DFT results

a perovskite SrTiO3/CaHfO3 (111) superlattice (3 and 1 cation planes in turn, stress-free, space group R3, pseudocubic axes a ≤ b ≤ c) was studied in r2SCAN+rVV10 (remark: not checked against measurements), where its lattice parameter a equals 3.930 angstrom, its b lattice parameter equals 3.930 angstrom, its lattice parameter c equals 3.930 angstrom, its volume per f.u. equals 60.69 Å³, its mean interoctahedral B–X–B bond angle equals 163.4 ° and its largest absolute difference between a cell angle and 90° equals 0.1 °.
Within HSE06-D3(BJ)//r2SCAN+rVV10, the etch step (*Ge)(*GeH)2GeH + HF(g) → (*Ge)(*GeH)GeHF + *GeH2 (HF breaking the Ge-Ge chain bond) on Ge(110), with one H on each top Ge atom (1.36 nm² cell) (remark: its k-points omit Γ, so the gap may be too wide) is found to have a computed thin-slab energy gap before the reaction step, taking surface states into account of 2.47 eV, a HOMO level of the slab before the etch step (E_vac = 0) of -5.13 eV, a LUMO level of the slab before the etch step (E_vac = 0) of -2.66 eV, a computed band gap of the thin slab at the transition state, including surface states of 2.10 eV and a computed E_g of the thin slab with adsorbed products, surface states included of 2.44 eV.
solid In(hfac)(Me)2 (I41/a molecular crystal, primitive cell of 8 formula units, disorder represented by an ordered model) was studied in rev-vdW-DF2 (remark: this method missed its lab check on differences between like compounds; melting and decomposition are ignored; this method overstates metal-organics' vapor pressures, on average over tenfold; the volume may be wrong, to judge by measurements; a free molecule has an imaginary mode; this functional's sublimation energies depend on the pseudopotentials), where its log10 of the vapor pressure in Pa at -50 °C equals -1.5, its log10 of the vapor pressure in Pa at 0 °C equals 2.1, its log10 of the vapor pressure in Pa at 25 °C equals 3.4, its log10 of the vapor pressure in Pa at 50 °C equals 4.6 and its T_sub(P_vap = 1 Torr) equals 274 K.
Within HSE06 hybrid DFT, carbon replacing oxygen next to tin replacing silicon (CO–SnSi) in α-quartz silicon(IV) oxide (charge +1, spin 1/2, about C1 symmetry, nucleus: O with 1 Si at 1.61 Å and 1 Sn at 1.97 Å, 2.83 Å from the atom with the most spin) (remark: this charge is never the stable one) is found to have a ¹⁷O principal hyperfine coupling constant (smallest in magnitude) of -9.50 MHz, a principal component of A(¹⁷O) with the second-largest magnitude of -9.68 MHz, a principal component of A(¹⁷O) with the largest absolute value of -11.3 MHz and a core correction A_1c to the ¹⁷O Fermi-contact hyperfine coupling of -0.03 MHz.
the reaction CH* → C* + H* on Al/Sc-terminated Al3Sc(111) precovered with 14.6 N per nm² (1.16 nm² cell) was studied in rev-vdW-DF2 (remark: this method missed its lab check on clean surfaces' barriers; the surface itself rearranges; the layer rearranges into a higher form than its reference, and a lower one may exist; the layer rearranges into a lower form than its reference; the layer has a lower arrangement that the search missed; the barrier may be too high, as the path starts above the reactants' lowest state; counts from the reactant's rearranged layer; may include a further rebuilding of the surface), where its activation energy of the reverse reaction from the separately adsorbed products equals 2.85 eV.
Within HSE06 hybrid DFT, a missing aluminum atom (VAl) in alpha-aluminum(III) oxide (spin magnetic moments of 2 and 3 μB in charge states +1 and 0, respectively, metastable in charge state +1) (remark: may be a broken-symmetry spin state; the spin is unsure; such values missed their lab check) is found to have a free-to-bound emission linewidth at 0 K (electron capture in charge state +1) of 0.54 eV.
Within LAK on r2SCAN geometries, a Ga atom (neighbours O at 1.86, 1.92, 1.92, 2.04 and 2.13 Å; nearest metal Zn at 3.02 Å; 4.85 Å from the defect) at an O vacancy (charge +1; the missing O was bonded to 3 Ga; nearest metals Ga at 1.6 Å, Ga at 2.7 Å, Ga at 2.8 Å, Ga at 3.1 Å and Ga at 3.4 Å) in amorphous Ga-Zn oxide (Ga:Zn = 5:1) (remark: a learned potential made the glass; this form is never the stable one in HSE06) is found to have a s-orbital spin population in the atom's PAW sphere of 0.003 electrons, a spin-up minus spin-down p occupancy of the atom's PAW sphere of 0.002 electrons and a d-projected spin population within the atomic PAW sphere of 0.001 electrons.
Within CCSD(T)//ωB97X-D3(BJ), the gas-phase dissociation GaMe(OH)2 → GaMe(OH) + OH (remark: not checked against measurements) is found to have an energy required to break the bond at T = 0 K of 4.58 eV.
Within r2SCAN+rVV10, the reaction P-O + H2 → P-H + H-O of one molecule with one P-O bond in P2O5-SiO2 glass with an atomic ratio Si:P of 8:1 (model composition Si32P4O74) (at a representative 1.55 Å P–O bond, attacked P coordinated by 4 O, leaving O by 1 P and 1 Si, P–O–Si angle 145°) (remark: this method missed its lab check on reaction energies; the glass is a bond-switching model) is found to have a reaction energy ΔE referenced to the isolated molecule and the bare glass, negative if favorable of 0.42 eV.
F atom loss from gaseous PF3 to form PF2 was studied in B2GP-PLYP-D3(BJ)//ωB97X-D3(BJ) (remark: not checked against measurements), where its energy required to break the bond at T = 0 K equals 5.52 eV.
Within HSE06 hybrid DFT, a Si dangling bond (backed by one Ge, one O and one Si) near the interface of HfO2/SiO2 on Si0.5Ge0.5(001) strained to Si (0.7 Å into the Si0.5Ge0.5 from interface 1, the upper (001) face of Si0.5Ge0.5 against SiO2, total charge 0, reaction: Si• + H2O → Si-OH + H) (remark: one path at one site in one model; the molecule starts bonded to another atom; the released atom ends up bonded, not free; the products have a lower arrangement; not checked against measurements) is found to have a ΔE = E_final − E_initial of 1.21 eV.
wurtzite-type GaN substituted with zinc on 12.5% of the cation sites and compensating nitrogen vacancies on 4.17% of the nitrogen sites (unstressed, one Ga42Zn6N46 SQS, +P to −P along the lowest unconstrained path located, 48 f.u. switched) was studied in HSE06 on r2SCAN+rVV10 geometries, where its computed energy gap (at the transition state) equals 1.55 eV.
Within r2SCAN ΔSCF on r2SCAN+rVV10 geometries, an O atom (in C9H9O3Ru; bonded to C; O-C 1.17 Å; one of 2 alike) of the adsorbed product of the step Ru(dmbd)(CO)3 → C9H9O3Ru* + H* (Ru(dmbd)(CO)3 dissociates at a C-H bond of one of the diene's methyls; dmbd = 2,3-dimethylbutadiene) on bare Pt(111) slab (areal coverage of 0.94 per square nanometer) (remark: not checked against measurements; the program warned about the relaxation's electronic state; the product may have lower forms) is found to have a work-function-corrected O 1s binding-energy shift (φ of the adsorbate-free surface added) relative to C-bound O in the free Ru(dmbd)(CO)3 molecule of -2.25 eV, an initial-state part of the O 1s shift (relative to O bonded to C in gaseous Ru(dmbd)(CO)3, after adding the adsorbate-free surface's work function) of 0.29 eV and a final-state (screening) part of the O 1s shift (relative to O bonded to C in gaseous Ru(dmbd)(CO)3, after adding the adsorbate-free surface's work function) of -2.54 eV.
Within optB88-vdW//rev-vdW-DF2, the reaction Co(tmeda)Cl2* + SiH3* → Co(tmeda)Cl* + SiH3Cl* on Si-terminated CoSi2(111) (tmeda: tetramethylethylenediamine) (remark: the same calculation in rev-vdW-DF2 missed its lab check; only an estimate, as no saddle converged) is found to have an E_a relative to separately adsorbed reactants of 0.03 eV.
Within HSE06 on r2SCAN geometries, an O atom (bonded to 1 In, 1 Ga and 2 Zn; 3.42 Å from the defect) at interstitial H (charge +1; as a hydroxyl; nearest metals Zn at 2.6 Å, Zn at 2.6 Å, Zn at 2.7 Å, In at 2.9 Å and Ga at 3.1 Å) in a-InGaZnO4 (cooling rate 270 K/ps) (remark: such values missed their lab check; a learned potential made the glass) is found to have a C_Q (e²qQ/h) of ¹⁷O of -3.49 MHz.
An O atom (bonded to 2 In, 1 Ga and 1 Zn at 1.91 to 2.28 Å) in amorphous InGaZnO_x (In/Ga/Zn molar ratio 3/1/2) (defect-free, melt-quenched sample 3) was studied in r2SCAN meta-GGA (remark: such values missed their lab check; a learned potential made the glass), where its C_Q (e²qQ/h) of ¹⁷O equals -1.26 MHz and its η_Q equals 0.86.